Computed values

Compound  Symmetry  Case  Theory  Remark  Result
β-Si3N4(0001) with 6.0 NH2 and 6.0 NH per nm²  -  band of the bend of NH bonded to two Si (2 modes per cell) at the reacting site before the step N-H* + SiHCl3 → N-SiHCl2* + HCl, 1.5 nm² cell  r²SCAN+rVV10  not checked against measurements  infrared intensity (per cell, field normal to the surface) 20 km/mol
Co on Mo sites at the (211) twin boundary in C11b MoSi2  -  one solute atom per 0.85 nm²  RPBE  not checked against measurements  segregation energy from a substitutional site in bulk MoSi2 (negative if bound) (most stable site) -0.88 eV
Ru(0001), with a quarter layer of O in hcp hollows (2×2)  -  band of the antisymmetric N-C stretch of CH3 bonded to N (mixed with the rock of CH3 bonded to N; the lower in wavenumber of 2 such; one mode per cell) at the reacting site after the step Hf(NMe2)4 → Hf(NMe2)3* + NMe2*, 1.0 nm² cell  PBEsol  the product may have lower forms  mean length of the stretching bonds 1.468 Å
amorphous InGaZnO4 with a surface OH density of 6.9 nm⁻²  -  band of the wag of SiH2 bonded to two O (one mode per cell) at the reacting site after the step O-SiH2(NHtBu)* + H2O → O-SiH2(OH)* + tBuNH2 (earlier: SiH2(NHtBu)2 binds at O-H and loses NHtBu as tBuNH2), 1.2 nm² cell  r²SCAN+rVV10  one small patch, and a learned potential made the glass; the product may have lower forms  share of the named motion in the band 65 %
W(001)/o-Hf0.5Zr0.5O2/W(001) capacitor with an excess of 6.0 O/nm²  -  O atom (bonded to 2 Zr at 2.06 to 2.49 Å and 2 Hf at 2.16 to 2.23 Å; 2.3 Å from the defect's centre; 4.3 Å into the orthorhombic Hf0.5Zr0.5O2 from the electrode's outer plane that the polarization points towards) at an O vacancy (2.1 Å into the orthorhombic Hf0.5Zr0.5O2 from the electrode's outer plane that the polarization points towards) in a stack  LAK ΔSCF on r²SCAN geometries  atoms' shifts narrowly missed their lab check; one small model of the interface; the stack has a lower, rebuilt form; the shift's zero is unsure by a few tenths of an eV  core-level O 1s binding-energy shift (relative to the mean line 3 to 5.5 Å from the metal in the orthorhombic Hf0.5Zr0.5O2 without the defect) 0.58 eV
clean Rh(111)  -  band of the antisymmetric deformation of CH3 bonded to C (the higher in wavenumber of 2 such; 3 modes per cell) at the reacting site after the step ZnEt2 → ZnEt* + Et*, 1.0 nm² cell  r²SCAN+rVV10  such values missed their lab check in r2SCAN+rVV10; the product may have lower forms  harmonic wavenumber of the band's lowest mode 1448 cm-1; harmonic wavenumber of the band's highest mode 1479 cm-1
free-standing (001) slab of antipolar orthorhombic (Pbca) Hf0.5Zr0.5O2 with 6 cation layers  -  indexed on a 10.0 × 5.2 × 5.1 Å cell, Hf and Zr in alternate planes, bare, doped with 2 Y for Hf and 1 O vacancy per 53 Å² cell, dopants in the middle layers  one-shot HSE06 on r²SCAN+rVV10 orbitals and geometries  not checked against measurements; the k-mesh can miss a band edge  ionisation energy (face with the higher vacuum level) 7.81 eV; ionisation energy (face with the lower vacuum level) 7.32 eV; electron affinity (face with the higher vacuum level) 2.79 eV; electron affinity (face with the lower vacuum level) 2.30 eV; calculated band gap (counting any surface states) 5.0 eV
solid Al3Dy(Me)12  -  molecular crystal, space group P21/c, 8 formula units per primitive cell  r²SCAN+rVV10//rev-vdW-DF2  the same calculation in rev-vdW-DF2 missed its lab check on differences between like compounds  static sublimation energy (no vibrations) 121.0 kJ/mol; sublimation enthalpy at 298 K (estimated as the static energy minus 2RT) 116.1 kJ/mol
Ti3SiC2  P6_3/mmc  vanadium replacing titanium, the lowest of the inequivalent sites  r2SCAN  not checked against measurements  solution energy (against bulk V and bulk Ti) 0.67 eV
a bilayer of WSSe (S-W-Se from the bottom) on WSSe (Se-W-S from the bottom) sliding from AbA BcB to AbA CaC stacking  -  at +2% biaxial strain, sites lettered from the bottom, anions in capitals  r²SCAN+rVV10  not checked against measurements  energy of a shear domain wall (Frenkel-Kontorova model) 0.932 eV/nm; energy of a tensile domain wall (Frenkel-Kontorova model) 1.485 eV/nm; width of a tensile domain wall (Frenkel-Kontorova model) 6.42 nm
amorphous In-Ga-Zn oxide (In:Ga:Zn = 3:1:2)  -  Zn atom (neighbours O at 2.00, 2.06, 2.08, 2.15 and 2.15 Å; nearest metal Zn at 3.04 Å; 2.56 Å from the defect) at interstitial H (charge +1; as a hydroxyl; nearest metals In at 2.4 Å, In at 2.4 Å, Ga at 2.4 Å, Zn at 2.6 Å and Zn at 3.2 Å)  HSE06 ΔSCF on r²SCAN geometries  not checked against measurements; a learned potential made the glass; without the cell's charged background, about 0.2 eV higher per unit of positive charge  core-level Zn 2p binding-energy shift (relative to its element's mean in the defect-free film) 0.20 eV
ordered Mg0.25Zn0.75Se  P-43m  point defect Cr_i, an ordered alloy  r2SCAN  -  Bader charge of the Cr atom (defect charge +2) 1.08 e; Bader charge of the Cr atom (defect charge +1) 0.80 e